Calculations on an O atom (neighbours Zn at 1.91 Å (which has 3 O), Zn at 1.97 Å (4 O), Zn at 2.02 Å (4 O), Zn at 2.03 Å (4 O); 2.91 Å from the defect) at an O vacancy holding one H (charge +1; as H on metal; the missing O was bonded to 1 In and 3 Zn; nearest metals Zn at 1.8 Å, Zn at 2.0 Å, In at 2.4 Å, Zn at 2.5 Å and Zn at 3.0 Å) in a-InZnO (In:Zn = 1:3) with LAK ΔSCF on r2SCAN geometries (remark: not checked against measurements; a learned potential made the glass; without the cell's charged background, about 0.2 eV higher per unit of positive charge) yield an O 1s core-level binding energy shift relative to the O average in the defect-free film of 0.28 eV.
With LAK ΔSCF on r2SCAN geometries, we obtain for an O atom (neighbours Zn at 1.89 Å (which has 4 O), In at 2.07 Å (5 O), In at 2.14 Å (5 O), In at 2.34 Å (4 O); 2.79 Å from the defect) at an O vacancy (charge 0; the missing O was bonded to 3 In; nearest metals In at 1.5 Å, In at 1.9 Å, In at 2.7 Å, In at 2.8 Å and Zn at 2.9 Å) in amorphous In-Zn oxide (In:Zn = 5:1) (remark: not checked against measurements; a learned potential made the glass) an O 1s core-level binding energy shift relative to the O average in the defect-free film of 0.31 eV.
With r2SCAN ΔSCF on HSE06 geometries, we obtain for an O atom (bonded to 2 Al at 1.83 to 1.85 Å and 1 Ga at 2.02 Å; 4.4 Å from the defect's centre; 1.0 Å into the amorphous Al2O3 from the interface) at an O vacancy (charge +2; 0.8 Å into the β-Ga2O3 from the interface) in a stack of amorphous Al2O3 on β-Ga2O3(-201) (remark: atoms' shifts narrowly missed their lab check; one small model of the interface; the glass has partly ordered; includes a wider rearrangement of the stack) a change in the same atom's O 1s binding energy on introducing the defect of 1.12 eV.
Calculations on an O atom (in C5MoO5; bonded to C and Mo) of reacted Mo(CO)6 (split into C5MoO5 (on Pt) and CO (on Pt)) on bare (111)-oriented platinum surface (at a coverage of 0.94/nm²) with PBEsol ΔSCF on r2SCAN+rVV10 geometries (remark: not checked against measurements; other products may be lower) yield a core-level shift (CLS) of O 1s, after addition of the surface's pre-adsorption work function, with respect to O bound to C in the free hexacarbonylmolybdenum(0) molecule of -2.99 eV.
With PBEsol ΔSCF on r2SCAN geometries, we obtain for a Ga atom occupying a Zr lattice site adjacent to a Hf atom occupying a Zr lattice site in monoclinic zirconium dioxide (space group P2_1/c, No. 14) (charge -1, atom: O with 1 Zr at 2.02 Å, 1 Hf at 2.04 Å and 1 Ga at 2.05 Å, 2.0 Å from the defect) (remark: such values missed their lab check) an oxygen 1s core-electron binding energy minus its value at the same site in the defect-free lattice of -0.31 eV and an O 1s XPS chemical shift vs. the mean of all oxygen sites in the defect-free crystal of -0.54 eV.
Calculations on Ti on Hf's site next to interstitial F in monoclinic HfO2 (space group P21/c) (charge -1, atom: O with 3 Hf at 2.10 to 2.19 Å and 1 Ti at 2.49 Å, 2.5 Å from the defect) with r2SCAN ΔSCF (remark: such values missed their lab check) yield an oxygen 1s core-electron binding energy minus its value at the same site in the defect-free lattice of -0.57 eV, an O 1s XPS chemical shift vs. the mean of all oxygen sites in the defect-free crystal of -0.32 eV, an initial-state contribution to the O 1s core-level shift relative to the same site in the perfect crystal of -0.47 eV and a final-state term of the O 1s CLS (referenced to the equivalent site in the defect-free bulk) of -0.10 eV.
Calculations on an O atom (bonded to 2 Si at 1.64 to 1.65 Å with an angle of 136°; 3.5 Å from the defect's centre; 0.2 Å into the amorphous SiO2 from the interface) at a Si dangling bond (backed by three Si, a centre of the Pb family) (charge -1; 0.8 Å into the Si from the interface) in a stack of SiO2-covered Si(001) with r2SCAN ΔSCF on HSE06 geometries (remark: atoms' shifts narrowly missed their lab check; one small model of the interface) yield an O 1s binding energy shift relative to the average inside the defect-free amorphous SiO2 of -1.67 eV.
Calculations on an O atom (bonded to 1 Ga at 1.79 Å, 1 Zn at 1.95 Å and 1 In at 2.23 Å; 2.7 Å from the defect's centre; 5.0 Å into the amorphous InGaZnO4 from the interface) at an O vacancy (charge +2; 6.3 Å into the amorphous InGaZnO4 from the interface) in a stack of amorphous HfO2 on amorphous InGaZnO4 with PBEsol ΔSCF on HSE06 geometries (remark: atoms' shifts narrowly missed their lab check; one small model of the interface; includes a wider rearrangement of the stack; atoms move off their sites) yield an O 1s binding energy shift relative to the average inside the defect-free amorphous InGaZnO4 of 0.03 eV, an initial-state (IS) core-level shift ΔEIS of O 1s, with the mean binding energy inside the defect-free amorphous InGaZnO4 taken as zero of 0.00 eV and a final-state term in ΔEB(O 1s), taking the interior mean of the defect-free amorphous InGaZnO4 as zero of 0.03 eV.
Calculations on an O atom (bonded to H and C, and to Ti of the surface; donating an H bond to Cl) of intact adsorbed MeOH on chlorinated rutile TiO2(110), with 2.6 terminal Cl and 2.6 bridging Cl per nm² (at a coverage of 0.87/nm²) with PBEsol ΔSCF on r2SCAN+rVV10 geometries (remark: not checked against measurements) yield an O 1s CLS (ref. O bonded to H and C in MeOH gas) of 0.07 eV.
With PBEsol ΔSCF on HSE06+D3(BJ) geometries, we obtain for an O atom (bonded to 3 Hf at 1.99 to 2.08 Å; 4.4 Å from the defect's centre; 4.1 Å into the amorphous HfO2 from the other interface) at an O vacancy (charge 0; 6.2 Å into the amorphous HfO2 from the interface) in a stack of amorphous HfO2 on monolayer WS2 (remark: atoms' shifts narrowly missed their lab check; one small model of the interface) a change in the same atom's O 1s binding energy on introducing the defect of -0.03 eV, an O 1s chemical shift due to initial-state effects, relative to the same atom in the defect-free system of -0.02 eV and an O 1s chemical shift due to final-state effects, relative to the same atom in the defect-free system of -0.01 eV.
Calculations on an O atom (neighbours Ga at 1.84 Å (which has 4 O), Ga at 1.85 Å (4 O), Ga at 1.92 Å (5 O); 3.8 Å from the defect) at interstitial H (charge -1; as H on metal; nearest metals Ga at 1.6 Å, Ga at 2.6 Å, Ga at 2.7 Å, Ga at 2.8 Å and Zn at 2.9 Å) in amorphous Ga-Zn oxide (Ga:Zn = 5:1) with r2SCAN ΔSCF (remark: not checked against measurements; a learned potential made the glass; usually not the lowest form at this charge; without the cell's charged background, about 0.2 eV higher per unit of positive charge) yield an O 1s core-level binding energy shift relative to the O average in the defect-free film of 0.80 eV.
Calculations on a surface O atom (bonded to 2 La, and to Al of the adsorbate; accepting an H bond from O; 0.4 Å below the adsorbate-free surface's top heavy atom) beside the adsorbed product of the step O-H* + O-AlMe2* → (O)2AlMe* + CH4 (earlier: AlMe3 monomer binds at O-H and loses Me as CH4) on hydroxylated hexagonal La2O3(0001) (10.0 OH/nm²) (at a coverage of 0.83/nm²) with HSE06 ΔSCF on r2SCAN+rVV10 geometries (remark: its lab check passed, but had no case like this; one of several forms of this termination; the surface is metastable, as it has a lower form; the substrate's O line converged slowly; the product may have lower forms; a little less sure, as it converged slowly) yield a XPS chemical shift of O 1s from the substrate component of 0.51 eV.
With HSE06 ΔSCF on r2SCAN geometries, we obtain for an O atom (of a hydroxyl; neighbours Ga at 1.96 Å (which has 5 O), Ga at 1.97 Å (6 O), Ga at 2.33 Å (5 O); H at 0.966 Å; 0.97 Å from the defect) at interstitial H (charge -1; as a hydroxyl; nearest metals Ga at 2.5 Å, Ga at 2.6 Å, Ga at 2.9 Å, Ga at 3.2 Å and Ga at 3.2 Å) in amorphous Ga2O3 (a-Ga2O3) (remark: a learned potential made the glass; it may ionize in a larger cell; metals trap two of the electrons; without the cell's charged background, about 0.2 eV higher per unit of positive charge) an O 1s core-level binding energy shift relative to the O average in the defect-free film of 1.02 eV.
With PBEsol ΔSCF on HSE06 geometries, we obtain for an O atom (bonded to 2 Si at 1.70 to 1.75 Å, 1 Zr at 2.33 Å and 1 Hf at 2.59 Å; 2.3 Å from the defect's centre; 0.2 Å into the amorphous SiO2 from the interface) at an O vacancy (charge 0; 0.4 Å into the orthorhombic Hf0.5Zr0.5O2 from the interface) in a stack of orthorhombic Hf0.5Zr0.5O2(100)/amorphous SiO2 stack (remark: atoms' shifts narrowly missed their lab check; one small model of the interface; the alloy is an ordered stand-in; includes this model's interface dipole) an O 1s core-level shift vs. the average line in pristine orthorhombic Hf0.5Zr0.5O2 of 1.99 eV, an initial-state part of the O 1s shift relative to the mean line inside the orthorhombic Hf0.5Zr0.5O2 without the defect of 1.31 eV and an O 1s ΔBE, final-state part (ref. mean line inside defect-free o-Hf0.5Zr0.5O2) of 0.68 eV.
Calculations on an O atom (neighbours Ga at 1.80 Å (which has 4 O), In at 2.15 Å (6 O), In at 2.16 Å (6 O); 3.25 Å from the defect) at an O vacancy holding two H (charge 0; as two H on metals; the missing O was bonded to 2 In and 2 Ga; nearest metals Ga at 2.0 Å, Ga at 2.0 Å, In at 2.6 Å, In at 2.6 Å and Ga at 3.5 Å) in a-InGaO (In:Ga = 2:1) with HSE06 ΔSCF on r2SCAN geometries (remark: not checked against measurements; a learned potential made the glass) yield an O 1s core-level binding energy shift relative to the O average in the defect-free film of 0.07 eV.
With PBEsol ΔSCF on HSE06 geometries, we obtain for an O atom (bonded to 2 Al at 1.80 to 1.97 Å, 1 Ga at 1.89 Å and 1 Zn at 2.19 Å; 4.6 Å from the defect's centre; 0.4 Å into the amorphous Al2O3 from the interface) at an O vacancy (charge +2; 1.4 Å into the amorphous InGaZn4O7 from the interface) in a stack of amorphous Al2O3/amorphous InGaZn4O7 heterostructure (remark: atoms' shifts narrowly missed their lab check; one small model of the interface) an O 1s binding energy shift relative to the average inside the defect-free amorphous Al2O3 of 1.30 eV, an initial-state (IS) core-level shift ΔEIS of O 1s, with the mean binding energy inside the defect-free amorphous Al2O3 taken as zero of 1.83 eV and a final-state term in ΔEB(O 1s), taking the interior mean of the defect-free amorphous Al2O3 as zero of -0.53 eV.
Calculations on an O atom (bonded to N of the surface) of reacted O2 (split into O (on N) and O (on Si)) on amorphous Si2N2O slab with 1.7 NH2/nm², 3.4 OH/nm² and 3.4 NH/nm² on its surface (at a coverage of 0.85/nm²) with HSE06 ΔSCF on r2SCAN+rVV10 geometries (remark: not checked against measurements; one small patch, and a learned potential made the glass; the surface is metastable, as it has a lower form; other products may be lower; less sure, as electrons probably drifted into a level that the hole pulls down) yield an O 1s binding energy shift relative to O bonded to 2 H in gas-phase H2O of -1.59 eV.
Calculations on an O atom (of a hydroxyl; neighbours Ga at 1.95 Å (which has 4 O), Zn at 2.05 Å (4 O), Zn at 2.11 Å (4 O); H at 1.021 Å; 1.02 Å from the defect) at an O vacancy holding two H (charge +2; as one H on metal and a hydroxyl; the missing O was bonded to 2 In and 2 Zn; nearest metals In at 2.1 Å, In at 2.1 Å, Zn at 2.2 Å, Zn at 2.5 Å and Ga at 3.4 Å) in amorphous InGaZnO4 (cooled at 3 K/ps) with r2SCAN ΔSCF (remark: a learned potential made the glass; without the cell's charged background, about 0.2 eV higher per unit of positive charge) yield an O 1s core-level binding energy shift relative to the O average in the defect-free film of 1.40 eV.
Calculations on an O atom (bonded to 4 Hf at 2.07 to 2.44 Å; 5.1 Å from the defect's centre; 3.0 Å into the amorphous HfO2 from the interface) at an O vacancy (charge 0; 6.4 Å into the amorphous HfO2 from the interface) in a stack of amorphous HfO2 on monolayer WSe2 with HSE06 ΔSCF on HSE06+D3(BJ) geometries (remark: atoms' shifts narrowly missed their lab check; one small model of the interface) yield a change in the same atom's O 1s binding energy on introducing the defect of -0.04 eV.
Calculations on an O atom (neighbours Ga at 1.84 Å (which has 4 O), Ga at 1.88 Å (3 O), Zn at 1.94 Å (4 O); 2.94 Å from the defect) at an O vacancy (charge 0; the missing O was bonded to 3 Ga; nearest metals Ga at 1.4 Å, Ga at 1.9 Å, Ga at 2.7 Å, Zn at 3.2 Å and Ga at 3.5 Å) in a-GaZnO (Ga:Zn = 2:1) with r2SCAN ΔSCF (remark: not checked against measurements; a learned potential made the glass) yield an O 1s core-level binding energy shift relative to the O average in the defect-free film of -0.74 eV.
With LAK ΔSCF on r2SCAN geometries, we obtain for an O atom (of a hydroxyl; neighbours Ga at 1.93 Å (which has 4 O), In at 2.16 Å (6 O); H at 0.979 Å; 0.98 Å from the defect) at interstitial H (charge -1; as a hydroxyl; nearest metals In at 2.5 Å, Ga at 2.6 Å, Ga at 2.6 Å, In at 3.0 Å and Ga at 3.2 Å) in a-InGaO (In:Ga = 1:5) (remark: a learned potential made the glass; metals trap two of the electrons, and in HSE06 such forms are almost never as stable as charge +1; without the cell's charged background, about 0.2 eV higher per unit of positive charge) an O 1s core-level binding energy shift relative to the O average in the defect-free film of 1.02 eV.
Calculations on the O atom (of those within 4 Å) whose 1s level changes most at an O vacancy holding one H (charge -1; with two electrons trapped on metals) in a-InGaO (In:Ga = 1:2) with LAK ΔSCF on r2SCAN geometries (remark: not checked against measurements; a learned potential made the glass; without the cell's charged background, about 0.2 eV higher per unit of positive charge; some sites may ionize in a larger cell; some sites aren't minima in HSE06; some sites include a lasting rearrangement of the glass; most sites are probably less stable than at charge +1) yield an O 1s XPS binding-energy shift from the element's mean in the defect-free film (25-site average) of -0.25 eV, a lowest O 1s core-level shift among 25 sites, relative to the mean O 1s binding energy of the defect-free film of -1.13 eV, a ΔBE(O 1s) relative to the O mean in the defect-free film (max of 25 sites) of 0.67 eV, an O 1s BE shift vs. the defect-free film's O mean (average of the 5 sites with 3 Ga as bonded neighbors) of 0.27 eV, a mean O 1s binding-energy shift of the 6 sites coordinated by 2 In and 1 Ga, referenced to the mean for O in the defect-free film of -0.85 eV and a mean O 1s binding-energy shift of the 3 sites coordinated by 2 In and 2 Ga, referenced to the mean for O in the defect-free film of -0.25 eV.
With LAK ΔSCF on r2SCAN geometries, we obtain for an O atom (neighbours In at 2.11 Å (which has 4 O), In at 2.18 Å (6 O), In at 2.19 Å (5 O), In at 2.23 Å (5 O); 2.67 Å from the defect) at an O vacancy holding one H (charge -1; as H on metal; the missing O was bonded to 3 In; nearest metals In at 1.7 Å, In at 1.9 Å, In at 2.2 Å, In at 3.3 Å and In at 3.7 Å) in a-InZnO (In:Zn = 2:1) (remark: not checked against measurements; a learned potential made the glass; it may ionize in a larger cell; metals trap two of the electrons, and in HSE06 such forms are almost never as stable as charge +1; without the cell's charged background, about 0.2 eV higher per unit of positive charge) an O 1s core-level binding energy shift relative to the O average in the defect-free film of 0.17 eV.
Calculations on an O atom (bonded to 2 Si at 1.59 to 1.60 Å with an angle of 154°; 4.3 Å from the defect's centre; 1.4 Å into the amorphous SiO2 from the interface at the N face (000-1) of GaN) at an O vacancy (charge 0; 1.3 Å into the amorphous SiO2 from the interface at the N face (000-1) of GaN) in a stack of SiO2 on the polar faces of GaN with r2SCAN ΔSCF on HSE06 geometries (remark: atoms' shifts narrowly missed their lab check; one small model of the interface) yield a change in the same atom's O 1s binding energy on introducing the defect of 0.03 eV.
Calculations on an O atom (bonded to 2 Si at 1.64 to 1.65 Å with an angle of 113°; 3.2 Å from the defect's centre; 5.2 Å into the amorphous SiO2 from the interface) at an O vacancy with added H (charge +1; 5.7 Å into the amorphous SiO2 from the interface) in a stack of SiO2 on InGaZnO4 (both amorphous, model 2) with HSE06 ΔSCF (remark: atoms' shifts narrowly missed their lab check; one small model of the interface; includes this model's interface dipole) yield an O 1s binding energy shift relative to the average inside the defect-free amorphous InGaZnO4 of 2.58 eV.
With HSE06 ΔSCF on r2SCAN geometries, we obtain for an O atom (neighbours Ga at 1.93 Å (which has 4 O), In at 2.17 Å (5 O), In at 2.19 Å (5 O), In at 2.20 Å (5 O); 3.79 Å from the defect) at an O vacancy holding one H (charge +1; as H on metal; the missing O was bonded to 3 In; nearest metals In at 2.0 Å, In at 2.5 Å, In at 3.2 Å, In at 3.3 Å and Ga at 3.5 Å) in amorphous 3:2:1 indium-gallium-zinc oxide (remark: not checked against measurements; a learned potential made the glass; without the cell's charged background, about 0.2 eV higher per unit of positive charge) an O 1s core-level binding energy shift relative to the O average in the defect-free film of 0.66 eV.
With r2SCAN ΔSCF on HSE06 geometries, we obtain for an O atom (bonded to 4 Hf at 2.03 to 2.69 Å; 4.5 Å from the defect's centre; 5.3 Å into the amorphous HfO2 from the interface) at interstitial H (charge -1; 2.9 Å into the amorphous HfO2 from the interface) in a stack of amorphous HfO2/amorphous SiO2 heterostructure (remark: atoms' shifts narrowly missed their lab check; one small model of the interface; includes a wider rearrangement of the stack) an O 1s binding energy shift relative to the average inside the defect-free amorphous HfO2 of -0.72 eV.
Calculations on an O atom (in O2; bonded to O, and to Ge of the surface; one of 2 alike) of reacted O2 (inserted into a surface Ge-Ge bond) on Ge(100)-(2×1), with one H on each dimer atom (coverage 0.78 per nm²) with r2SCAN ΔSCF on r2SCAN+rVV10 geometries (remark: not checked against measurements; other products may be lower; less sure, as electrons probably drifted into a level that the hole pulls down) yield an O 1s binding energy shift relative to O bonded to 2 H in gas-phase H2O of -4.02 eV and a final-state contribution to the O 1s core-level shift relative to O bonded to 2 H in gas-phase H2O of -5.02 eV.
With r2SCAN ΔSCF on HSE06 geometries, we obtain for an O atom (bonded to 1 Zn at 1.98 Å and 2 Hf at 2.02 to 2.04 Å; 2.2 Å from the defect's centre; 1.5 Å into the amorphous HfO2 from the interface) at an O vacancy with added NH (charge +2; 0.4 Å into the amorphous In3GaZn2O8 from the interface) in a stack of amorphous HfO2/amorphous In3GaZn2O8 heterostructure (remark: atoms' shifts narrowly missed their lab check; one small model of the interface; includes a wider rearrangement of the stack; the passivant doesn't stay bonded at the defect; a lower structure may be missing) an O 1s binding energy shift relative to the average inside the defect-free amorphous HfO2 of -0.15 eV.
Calculations on an O atom (in CH3O; bonded to C, and to 3 Ru of the surface) of the adsorbed product of the step MeOH → OMe* + H* (MeOH dissociates at a bond to H) on Ru(0001) with a quarter monolayer of atomic oxygen adsorbed at hcp hollows in a (2×2) arrangement (at a coverage of 0.99/nm²) with r2SCAN ΔSCF on r2SCAN+rVV10 geometries (remark: not checked against measurements; the product may have lower forms) yield a core-level O 1s binding-energy shift (relative to O bonded to H and C in gaseous MeOH, after adding the adsorbate-free surface's work function) of -2.53 eV, an initial-state part of the O 1s shift (relative to O bonded to H and C in gaseous MeOH, after adding the adsorbate-free surface's work function) of 2.40 eV and a final-state (screening) part of the O 1s shift (relative to O bonded to H and C in gaseous MeOH, after adding the adsorbate-free surface's work function) of -4.93 eV.
Calculations on an O atom (bonded to 3 Al at 1.77 to 1.78 Å; 3.8 Å into the amorphous Al2O3 from the interface) in a stack of orthorhombic HfO2(100)/amorphous Al2O3 stack with HSE06 ΔSCF (remark: atoms' shifts narrowly missed their lab check; one small model of the interface) yield an O 1s XPS peak shift towards higher binding energy from the average position inside the amorphous Al2O3 of 0.57 eV.
With LAK ΔSCF on r2SCAN geometries, we obtain for an O atom (bonded to 3 Hf at 2.01 to 2.12 Å; 2.4 Å from the defect's centre; 3.2 Å into the monoclinic HfO2(001) from the electrode's outer plane) at interstitial H (0.9 Å outside the electrode's outer plane) in a stack of TiN(111)/HfO2(001)/TiN(111) heterostructure with HfO2 in the monoclinic phase (remark: atoms' shifts narrowly missed their lab check; one small model of the interface; the shift's zero is unsure by a few tenths of an eV) a ΔBE(O 1s) vs. the defect-free m-HfO2(001) mean at 3–5.5 Å from the metal of -0.20 eV.